Be and Ge co-doped wurtzite AlN (25% and 25% of cation sites, respectively), fully relaxed, single Al24Be12Ge12N48 SQS; r2SCAN+rVV10 (remark: this method missed its lab check); electromechanical coupling coefficient k_t²: 2.4 %
hydroxylated (001) surface of anatase TiO2 with 4.7 terminal OH per nm², etch step HBr(g) → Br (on 1 Ti) + H (on 1 O) (HBr splitting its H-Br bond, starting over Ti and O), 1.28 nm² surface cell; HSE06-D3(BJ)//r2SCAN+rVV10 (remark: not checked against measurements); intrinsic barrier from the adsorbed state: 0.18 eV; transition-state energy relative to the separated reactants: -0.17 eV; Ea,rev: 0.42 eV; effective barrier, defined as the largest rise from any state to a later state: 0.18 eV
melt-quenched amorphous InGaZnO4 (quench rate 3 K/ps), O atom (bonded to 1 In, 2 Ga and 1 Zn; 3.48 Å from the defect) at interstitial H (charge +1; as a hydroxyl; nearest metals Zn at 2.4 Å, Zn at 2.4 Å, In at 2.5 Å, Ga at 2.6 Å and Ga at 2.9 Å); HSE06 on r2SCAN geometries (remark: such values missed their lab check; a learned potential made the glass; includes a lasting rearrangement of the glass); ¹⁷O quadrupolar coupling constant C_Q: 2.12 MHz
(111) surface of silicon with every outermost atom terminated by a single hydrogen atom, etch step (*Si)3SiBr + HF(g) → (*Si)2SiBrF + *SiH (HF breaking the Si-Si back bond), 1.15 nm² surface cell; transition-state theory on HSE06-D3(BJ)//r2SCAN+rVV10 (remark: r2SCAN+rVV10 missed its lab check on barriers; other bonds change too); log₁₀[r(1 Torr, 25 °C)/s⁻¹] for reaction from the gas phase (r per free site): -30.8; log₁₀[r(1 Torr, 250 °C)/s⁻¹] for reaction from the gas phase (r per free site): -16.4; log₁₀[r(1 Torr, 600 °C)/s⁻¹] for reaction from the gas phase (r per free site): -8.7; log10 of the rate constant in s⁻¹ for reaction from the adsorbed state at 25 °C: -24.9; log10 of the rate constant in s⁻¹ for reaction from the adsorbed state at 250 °C: -9.3
rutile GeO2 (space group P42/mnm), Al on Ge's site, charge 0, spin 1/2, about Cs symmetry, nucleus: Ge with 6 O at 1.83 to 2.02 Å, 2.02 Å from the atom with the most spin; PBEsol on HSE06 geometries (remark: the isotropic part lacks core polarization); a_iso(⁷³Ge): 4.71 MHz; b(⁷³Ge) (hyperfine tensor with A∥ = a + 2b): 0.10 MHz
interstitial H in a non-crystalline In-Ga-Zn mixed oxide (In:Ga:Zn = 10:1:1 by moles of metal), mean for O sites in In3Ga1 coordination; r2SCAN (remark: a learned potential made the glass; not checked against measurements); relative energy with respect to the average oxygen site, charge +1: 0.23 eV
AlH2F(ads) → AlH2(ads) + F(ads) on IrAl(110) with mixed Al/Ir termination; rev-vdW-DF2 (remark: this method puts whole depositions too far uphill; a bond is so stretched that an adsorbate may be little more than its pieces); surface reaction energy ΔE, each adsorbate in its own cell: 1.40 eV
gaseous Si(allyl)(OMe)3, name: (allyl)trimethoxysilane; ωB97M-V//ωB97X-D3(BJ) (remark: not checked against measurements); vertical IP: 9.09 eV; adiabatic ionization energy (rearranged cation): 8.26 eV
4H-SiC (P63mc) with In on 2.08% of the C sites (1.0×10²¹ cm⁻³), periodic array of neutral dopants, site beside 4 Si (hexagonal), at the undoped r2SCAN lattice, site symmetry 3m, no spin-orbit coupling; LAK on r2SCAN geometries (remark: not checked against measurements; another form is close in energy, and other methods may prefer it); VBM shift upon doping, with host-core alignment: -0.172 eV; Bloch spectral weight of the VB edge: 78 %; In character of the VBM: 1.4 %; VB edge exchange splitting (minority spin minus majority spin): 0.022 eV; ΔEC on doping (host-core aligned): -0.009 eV; CBM spectral weight: 92 %
zinc blende GaN with Ca on 12.5% of the cation sites and compensating vacancies on 4.17% of the N sites, stress-free, one quasi-random Ga42Ca6N46 cell; HSE06 on r2SCAN+rVV10 geometries (remark: not checked against measurements); valence-band maximum relative to that of the wurtzite phase, aligned at the anions: 0.09 eV; conduction band minimum relative to that of the wurtzite phase, anion-aligned: 0.47 eV
β-Si3N4 (space group P63/m), C on Si's site next to interstitial H, net spin 1 μB at charge 0 and 0 μB at charge -1, in a metastable form at charge 0; HISS (remark: it has rearranged away from the named sites; one charge is never the lowest (negative U); such values missed their lab check); vertical emission energy for radiative electron capture at charge state 0: 3.28 eV; vertical absorption energy for exciting an electron from the defect at charge -1 to the conduction band: 5.31 eV; vertical emission energy for radiative capture of a hole by the defect in charge state -1: 1.32 eV; vertical absorption energy for exciting a valence band electron to the defect at charge 0: 3.35 eV
monolayer HfSe2 sliding on monolayer ZrSe2 from the antiparallel AbC AcB to the antiparallel AbC BaC configuration, bottom-up stacking notation, uppercase anions, strained into a commensurate 1×1 cell; rev-vdW-DF2 (remark: not checked against measurements); lattice constant a: 3.751 Å; change in electrostatic potential difference across the slab (vacuum above minus vacuum below): -171.1 mV; switchable vertical polarization in 2D (half the absolute difference in areal dipole density between the two states): 0.758 pC/m